Computed values

Calculations on ZrTi3O8 (Pm) (-1.2% uniaxial strain along [010]) with r2SCAN yield a d_max from Ti to its first coordination shell of 2.076 Å and an avg. transverse strain ε_T of 0.208 %. With r2SCAN, we obtain for TiPdAu6 (C2/m) (-1% uniaxial strain along [100]) a d_max from Ti to its first coordination shell of 2.907 Å and an avg. transverse strain ε_T of 0.439 %. With PBEsol, we obtain for TiCo6Al6 (Immm) (+2% equibiaxial strain in (001)) a d_max from Ti to its first coordination shell of 3.157 Å and an out-of-plane strain ε_⊥ for the (001) orientation of -1.474 %. With r2SCAN+D3(BJ), we obtain for TiSn2Pt2Se10 (C2/m) (at p = 3 GPa) a d_max from Ti to its first coordination shell of 2.569 Å and a relative volume variation of -7.593 %. With HSE06, we obtain for Mg2TiO4 (Imma) a d_max from Ti to its first coordination shell of 1.873 Å. With r2SCAN, we obtain for TiCoSi (Pnma) (uniaxially strained by +2% along [100]) a d_max from Ti to its first coordination shell of 3.209 Å and an avg. transverse strain ε_T of -0.484 %.